Simulation summary

crystal; system; functional; remark; result
Cu_ad on Al/Cu-terminated C2/m-CuAl(20-1); ideal cut, cell with β = 125°; r²SCAN; "not checked against measurements; a lower path may exist; a lower form of the defect may exist; another, rearranged cut of this plane is lower; this ideal face wouldn't be stable in equilibrium"; "Vineyard prefactor for hopping across [0-10] 16 THz; TS imaginary frequency, magnitude, across [0-10] 1.9 THz"
Al vacancy on Al-terminated D513 Cu2Al3(0001); non-reconstructed surface; r²SCAN; "not checked against measurements; another, rearranged cut of this plane is lower; this ideal face wouldn't be stable in equilibrium"; "harmonic transition state theory attempt frequency 34 THz; imaginary-mode frequency magnitude νi at the TS 2.2 THz"
Al vacancy on Al/Lu-terminated C15 Al2Lu(110); ideal bulk truncation, energetically most favorable termination; r²SCAN; "not checked against measurements; its lowest form is Al vacancy plus Al on Lu's site plus Lu on Al's site; a lower path may exist; uses lower magnetic states in which it wasn't relaxed; a lower electronic state may exist; this ideal face wouldn't be stable in equilibrium"; "Vineyard prefactor for hopping across [-110] 26 THz; TS imaginary frequency, magnitude, across [-110] 2.4 THz"
Mo adatom on Al/Mo-terminated A15 Mo3Al(100); ideal bulk truncation, energetically most favorable termination; r²SCAN; "not checked against measurements; a lower path may exist; may include the magnetism of the slab's underside; uses lower magnetic states in which it wasn't relaxed; this ideal face wouldn't be stable in equilibrium"; "Vineyard attempt frequency (along the faster of two perpendicular surface axes) 1.5 THz; magnitude of the saddle's imaginary frequency (along the faster of two perpendicular surface axes) 2.1 THz"
the Mo adatom on Mo/Si-terminated A15 Mo3Si(211); ideal cut, lowest-energy termination; r²SCAN; "not checked against measurements; this ideal face wouldn't be stable in equilibrium"; "Vineyard prefactor for hopping across [01-1] 7.2 THz; TS imaginary frequency, magnitude, across [01-1] 1.3 THz"
single Pd vacancy at the Pd-terminated Pd2Si(11-20) surface (Fe2P type); ideal bulk truncation, energetically most favorable termination; r²SCAN; "not checked against measurements; the vibrations may not be converged with the k-points; this ideal face wouldn't be stable in equilibrium; the crystal distorts easily, so it may depend on the cell; may be far off, as the crystal is nearly unstable"; Vineyard attempt frequency along [001] 0.24 THz
Si_ad on Si-terminated C40-NbSi2(10-10); as-cleaved surface cell kept, top atoms shifted to the lowest minimum found; r²SCAN; not checked against measurements; "Vineyard attempt frequency along [010] 5.8 THz; unstable-mode frequency at the saddle point, [010] hop (magnitude) 2.3 THz"
Ti adatom on the Si-terminated C49 TiSi2(021) surface; non-reconstructed surface; r²SCAN; "not checked against measurements; uses lower magnetic states in which it wasn't relaxed; another, rearranged cut of this plane is lower; this ideal face wouldn't be stable in equilibrium"; "Vineyard attempt frequency along [100] 14 THz; unstable-mode frequency at the saddle point, [100] hop (magnitude) 3.6 THz"